DFT results

r2SCAN+rVV10//rev-vdW-DF2 predicts that the sublimation of 1/4 mol of solid Rh4F20 to give 1 mol of gaseous RhF5 (molecular solid, P21/c, 2 f.u. per primitive cell) (remark: the same calculation in rev-vdW-DF2 missed its lab check on differences between like compounds; a free molecule has an imaginary mode; a free molecule's electronic state is unsure) has a sublimation energy at 0 K without ZPE of 180.5 kJ/mol and a Δ_subH at 298 K of 174.3 kJ/mol.

r2SCAN+rVV10//rev-vdW-DF2 gives solid Ti(C15H27Si)2 (C15H27Si has SMILES Cc1c(C)c([Si](C)(C)C(C)(C)C)[c-](C)c1C) (ordered model of a disordered molecular solid, P21/c symmetry, primitive-cell Z = 2) (remark: the same calculation in rev-vdW-DF2 missed its lab check on differences between like compounds) a sublimation energy at 0 K without ZPE of 166.7 kJ/mol and an approximate solid-to-gas enthalpy change at 298 K (static energy change − 2RT) of 161.7 kJ/mol.

rev-vdW-DF2 predicts that Ru3(CO)10(NO)2(s) (molecular solid, P21/c, 4 f.u. per primitive cell) (remark: this method missed its lab check on differences between like compounds; the crystal wasn't fully relaxed; this functional's sublimation energies depend on the pseudopotentials) has a sublimation energy at 0 K without ZPE of 104.5 kJ/mol, an approximate solid-to-gas enthalpy change at 298 K (static energy change − 2RT) of 99.5 kJ/mol, an intermolecular cohesive energy (molecules fixed in their crystal conformation) of 110.3 kJ/mol and a conformational energy change from the in-crystal to the relaxed gas-phase geometry of -5.8 kJ/mol.

PBE0-D4//rev-vdW-DF2 gives solid Ti(C13H15)(C7H7) (C13H15 has SMILES CC(C)(C)[c-]1ccc2ccccc21, C7H7 has SMILES C1=CC=C[CH-]C=C1) (molecular solid, space group: P21/c, formula units per primitive cell: 4, packing: hypothetical, from the Zr analog) (remark: the same calculation in rev-vdW-DF2 missed its lab check on differences between like compounds) a sublimation energy at 0 K without ZPE of 110.8 kJ/mol, an approximate solid-to-gas enthalpy change at 298 K (static energy change − 2RT) of 105.9 kJ/mol and a D4 vdW part of the vibrationless sublimation energy of 119.1 kJ/mol.

r2SCAN-D4//rev-vdW-DF2 predicts that solid Co(C14H24N2)(C5H5) (C14H24N2 has SMILES C(C=NC1CCCCC1)=NC1CCCCC1) (molecular solid, P-1, 2 f.u. per primitive cell) (remark: the same calculation in rev-vdW-DF2 missed its lab check on differences between like compounds) has a sublimation energy at 0 K without ZPE of 122.3 kJ/mol, a Δ_subH at 298 K of 118.2 kJ/mol and a D4 vdW part of the vibrationless sublimation energy of 84.7 kJ/mol.

PBE0-D4//rev-vdW-DF2 gives the sublimation Ga2(C7H13N2)2(Me)4(s) → Ga2(C7H13N2)2(Me)4(g) (C7H13N2 has SMILES CC(C)[N-]C1=NCCC1) (molecular solid, space group: P21/c, formula units per primitive cell: 2, packing: hypothetical, from the Al analog) (remark: the same calculation in rev-vdW-DF2 missed its lab check on differences between like compounds) a sublimation energy at 0 K without ZPE of 125.8 kJ/mol, a Δ_subH at 298 K of 120.2 kJ/mol and a D4 vdW part of the vibrationless sublimation energy of 138.9 kJ/mol.

rev-vdW-DF2 predicts that solid Ir(C6H10)(C5H5) (C6H10 has SMILES C=C(C)C(=C)C) (molecular solid, space group: P21/c, formula units per primitive cell: 4, packing: hypothetical, from the Co analog) (remark: this method missed its lab check on differences between like compounds; this functional's sublimation energies depend on the pseudopotentials) has a sublimation energy at 0 K without ZPE of 92.5 kJ/mol, a Δ_subH at 298 K of 87.1 kJ/mol, an intermolecular cohesive energy (molecules fixed in their crystal conformation) of 95.0 kJ/mol and a conformational energy change from the in-crystal to the relaxed gas-phase geometry of -2.5 kJ/mol.

r2SCAN-D4//rev-vdW-DF2 gives solid Sn(tBu)2(C5H4NSe)2 (C5H4NSe has SMILES [Se-]c1ccccn1) (molecular crystal, space group C2, 1 formula unit per primitive cell) (remark: the same calculation in rev-vdW-DF2 missed its lab check on differences between like compounds) a sublimation energy at 0 K without ZPE of 134.6 kJ/mol, a Δ_subH at 298 K of 131.5 kJ/mol and a D4 vdW part of the vibrationless sublimation energy of 89.4 kJ/mol.

rev-vdW-DF2 predicts that solid W(NtBu)2(py)2Cl2 (molecular crystal, space group Pna21, 4 formula units per primitive cell) (remark: this method missed its lab check on differences between like compounds; this functional's sublimation energies depend on the pseudopotentials) has a sublimation energy at 0 K without ZPE of 155.4 kJ/mol, an approximate solid-to-gas enthalpy change at 298 K (static energy change − 2RT) of 150.5 kJ/mol, an intermolecular cohesive energy (molecules fixed in their crystal conformation) of 164.4 kJ/mol and a conformational energy change from the in-crystal to the relaxed gas-phase geometry of -8.9 kJ/mol.

r2SCAN-D4//rev-vdW-DF2 gives W2Cl10 sublimation (hypothetical P-1 molecular crystal with the packing of its Mo counterpart, primitive cell with Z = 1) (remark: the same calculation in rev-vdW-DF2 missed its lab check on differences between like compounds; the crystal's electronic state is unsure) a sublimation energy at 0 K without ZPE of 111.0 kJ/mol, a Δ_subH at 298 K of 106.1 kJ/mol and a D4 vdW part of the vibrationless sublimation energy of 76.7 kJ/mol.

rev-vdW-DF2 predicts that solid Rh(C11H18P)(CO) (C11H18P has SMILES CCP(CC)CCc1cc[cH-]c1) (molecular crystal, space group Pna21, 4 formula units per primitive cell) (remark: this method missed its lab check on differences between like compounds; this functional's sublimation energies depend on the pseudopotentials) has a sublimation energy at 0 K without ZPE of 114.2 kJ/mol, an approximate solid-to-gas enthalpy change at 298 K (static energy change − 2RT) of 109.3 kJ/mol, an intermolecular cohesive energy (molecules fixed in their crystal conformation) of 123.0 kJ/mol and a conformational energy change from the in-crystal to the relaxed gas-phase geometry of -8.8 kJ/mol.

r2SCAN-D4//rev-vdW-DF2 predicts that solid Ru(C7H7O)(C5H5) (C7H7O has SMILES CC([O-])=C1C=CC=C1) (molecular solid, P21/c, 4 f.u. per primitive cell) (remark: the same calculation in rev-vdW-DF2 missed its lab check on differences between like compounds) has a sublimation energy at 0 K without ZPE of 104.1 kJ/mol, an approximate solid-to-gas enthalpy change at 298 K (static energy change − 2RT) of 99.2 kJ/mol and a D4 vdW part of the vibrationless sublimation energy of 56.5 kJ/mol.